- Zn<sub>3</sub>Y<sub>2</sub>Mg (P-3m1), La substitutional on Y (La<sub>Y</sub>) (site 3 of 3), on 1 of 12 sublattice sites: r2SCAN meta-GGA lattice parameter along the a axis 4.891 Å, c 12.15 Å, average nearest-neighbor distance at the 14-coordinate dopant site 3.279 Å, per-atom volume change ΔV/V<sub>0</sub> 1.078 %
- RhMnHf<sub>2</sub> (P4/mmm): r2SCAN meta-GGA lattice parameter along the a axis 3.190 Å, c 6.392 Å
- Sn<sub>2</sub>Hf<sub>2</sub>S<sub>7</sub>Se (Pm), Al substitutional on Sn (Al<sub>Sn</sub>) (next to 4 S and 2 Se), on 1 of 4 sublattice sites: r²SCAN+D3(BJ) lattice parameter along the a axis 6.372 Å, b 3.595 Å, c 11.98 Å, average nearest-neighbor distance at the 6-coordinate dopant site 2.498 Å, per-atom volume change ΔV/V<sub>0</sub> -2.409 %
- Pd<sub>7</sub>ScAs<sub>2</sub> (I4/mmm): r2SCAN meta-GGA lattice parameter along the a axis 4.011 Å, c 20.27 Å
- Co<sub>2</sub>Rh<sub>2</sub>Ru (P3m1): DFT (PBEsol) lattice parameter along the a axis 2.634 Å, c 20.64 Å
- Zn<sub>2</sub>Ir<sub>4</sub>TiHf (P4/mmm), vanadium substitutional on Ti, on 1 of 4 sublattice sites: r2SCAN meta-GGA lattice parameter along the a axis 4.313 Å, c 6.315 Å, average nearest-neighbor distance at the 8-coordinate dopant site 2.600 Å, per-atom volume change ΔV/V<sub>0</sub> -0.306 %
- HgSbAs (P3m1): DFT (PBEsol) lattice parameter along the a axis 3.961 Å, c 5.515 Å
- Ru2PtAl3 (Cmmm), Ni substituting for Al (14-fold site), 1 in 12: r2SCAN meta-GGA lattice parameter along the a axis 4.188 Å, b 12.58 Å, c 3.048 Å, average nearest-neighbor distance at the 14-coordinate dopant site 2.745 Å, per-atom volume change ΔV/V<sub>0</sub> -0.708 %
- Pt2BiTe3 (P-3m1), In substituting for Bi, 1 in 6: r2SCAN meta-GGA lattice parameter along the a axis 8.126 Å, c 5.454 Å, average nearest-neighbor distance at the 3-coordinate dopant site 2.825 Å, per-atom volume change ΔV/V<sub>0</sub> -0.203 %
- ZnCuNiZr (F-43m): r2SCAN meta-GGA lattice parameter along the a axis 6.111 Å
- Bi<sub>2</sub>GaIn<sub>8</sub> (Immm): r2SCAN meta-GGA lattice parameter along the a axis 4.532 Å, b 8.137 Å, c 16.50 Å, crystal density 7.676 g cm⁻³, mean nearest-neighbour (NN) spacing 3.107 Å, shortest interatomic distance 3.013 Å
- Zr<sub>2</sub>Hf<sub>6</sub>N (Fm-3m), W substitutional on Hf (W<sub>Hf</sub>), on 1 of 24 sublattice sites: r2SCAN meta-GGA lattice parameter along the a axis 8.974 Å, mean separation between the doped site and its nearest neighbour (NN) 2.159 Å, per-atom volume change ΔV/V<sub>0</sub> -1.220 %
- AlCo<sub>4</sub>Ti<sub>3</sub> (P4/mmm), Pb substitutional on Al (Pb<sub>Al</sub>), on 1 of 4 sublattice sites: r2SCAN meta-GGA lattice parameter along the a axis 4.207 Å, c 5.955 Å, average nearest-neighbor distance at the 8-coordinate dopant site 2.675 Å, per-atom volume change ΔV/V<sub>0</sub> 2.441 %
- ScSbTe<sub>3</sub> (Pnma): r2SCAN meta-GGA lattice parameter along the a axis 10.61 Å, b 4.225 Å, c 15.03 Å
- GeO<sub>2</sub> (I-4), P substitutional on O (P<sub>O</sub>) (site 2 of 2), on 1 of 24 sublattice sites: r2SCAN meta-GGA lattice parameter along the a axis 9.052 Å, c 5.081 Å, average nearest-neighbor distance at the 2-coordinate dopant site 2.288 Å, per-atom volume change ΔV/V<sub>0</sub> 1.246 %
- Zn<sub>4</sub>Ag (C2/m): r2SCAN meta-GGA lattice parameter along the a axis 8.703 Å, b 3.871 Å, c 6.154 Å